[HSE06] CsK2AsO4 (I-42m), (100) surface, 15.9 Å film: E_vac − E_CBM = 1.7 eV
[r2SCAN+D3(BJ)] MgHg3ZnTe5 (magnesium mercury zinc telluride) (R3m), (11-20) face, d_slab = 6.8 Å (remark: doubtful: it includes the strain energy of another functional's geometry): specific surface energy = 0.3 J/m²
[MACE-MPA-0 (machine-learned potential)] In2Te (indium telluride) (Cmcm), (100) face, d_slab = 8.7 Å: specific surface energy = 0.2 J/m²
[HISS] Ge2STe (Pmc21) (remark: doubtful): average electron effective mass = 0.23 m₀
[PET-OMAD-S (machine-learned potential)] Ag2GeSTe2 (Cmc21): G_VRH = 13.88 GPa, Young's modulus E in the Hill approximation = 37.81 GPa, Voigt-Reuss-Hill Poisson ratio ν_VRH = 0.363, speed of sound (longitudinal, polycrystalline) = 3.297 km s⁻¹, v_t (polycrystal) = 1.531 km s⁻¹, Debye temperature from elastic wave velocities = 171.3 K
[PBEsol] Ga3AlNAs3 (Pmm2), neutral Ga-on-Al antisite, 32-atom cell, from the pure elements: ΔE_f = 0.9 eV
[r²SCAN] Ba3YSb3 (barium yttrium antimonide) (C2/c), Hf at the Y position, substitution level 1/4: unit-cell edge length a = 10.69 angstrom, lattice constant b = 13.59 angstrom, unit-cell edge length c = 8.571 angstrom, average distance from the dopant site to its 5 nearest neighbors = 2.969 angstrom, ΔV_atom/V_atom = -1.602 %
[BEEF-vdW] TiCoSi (titanium cobalt silicide) (P-62m): electronic DOS in a window of about ±0.4 eV centered on the Fermi energy = 0.726 states/eV per atom
[PBEsol] TiIrCuAl (F-43m), Co substituting for Ir, 1 in 8: electronic DOS in a window of about ±0.4 eV centered on the Fermi energy = 0.656 states/eV per atom
[HSE06] NiNbO4 (I41md): maximum atom-resolved spin moment = 1.032 μ_B
[PBEsol] GdTlS2 (gadolinium thallium sulfide) (R-3m), P at the S position, 7.14% P doping: unit-cell edge length a = 4.014 angstrom, unit-cell edge length c = 21.86 angstrom, average distance from the dopant site to its 3 nearest neighbors = 2.818 angstrom, ΔV_atom/V_atom = -0.539 %
[r²SCAN] Ta-Nb-W-Ru compound Ta2NbWRu2 (Cmmm): electronic DOS in a window of about ±0.2 eV centered on the Fermi energy = 0.655 states/eV per atom
[r²SCAN] Mn-Rh-Ga compound MnRh2Ga (Fm-3m), (110) face, d_slab = 6.3 Å: electronic DOS in a window of about ±0.2 eV centered on the Fermi energy = 0.601 states/eV per atom, maximum atom-resolved spin moment = 4.220 μ_B
[r2SCAN+SOC] Y3GeTe2 (Immm), (100) face, d_slab = 4.2 Å: calculated energy band gap = 0.0 eV
[PBEsol] SrScPt2Ga2 (P-3m1): lowest optical phonon frequency at Γ (imaginary shown as negative) = 63.53 1/cm
[PBEsol] FeCo5Ga6 (Immm), (001) surface, 6.0 Å film: magnetic moment per atom = 0.3 μB per atom
[r²SCAN] Ti2VO5 (titanium vanadium oxide) (C2/c), Pb at the Ti position, substitution level 1/8: calculated energy gap between occupied and unoccupied states = 0.131 eV
[r²SCAN] LaTaN2O (Pbcm), (010) surface, 5.6 Å film: specific surface energy = 1.4 J/m²
[CAM-B3LYP+SOC] stannite Cu2ZnGeS4 (I-42m), Pb substituting for Zn, 1 in 4: calculated largest energy gap near the Fermi level = 3.448 eV, calculated energy gap between occupied and unoccupied states = 3.448 eV [observed: undoped Cu2ZnGeS4 (stannite, I-42m): band gap 2.25 eV (300 K, direct)]
[PBEsol] Fe2Pt2Ni3 (I4/mmm), (001) surface, 12.4 Å film: magnetic moment per atom = 1.2 μB per atom
[revTPSS] Zn2SeO3 (Pn-3m): electronic DOS in a window of about ±0.4 eV centered on the Fermi energy = 0.809 states/eV per atom
[HSE12s] SrLaGa2 (P21/m), (010) surface, 6.5 Å film (remark: doubtful: it includes the strain energy of another functional's geometry): specific surface energy = 0.8 J/m²
[PET-OMat-S (machine-learned potential)] Mg-Ti-Ni compound Mg3TiNi4 (P4/mmm) (remark: without LO-TO splitting): ω_max(Γ) = 296 1/cm
[rev-vdW-DF2] NbTi3O8 (niobium titanium oxide) (Pmm2), neutral vacancy on the Ti sublattice (site 3 of 3), 24-atom supercell, referenced to the pure elements (remark: doubtful: it includes the strain energy of another functional's geometry): ΔE_f = 10.1 eV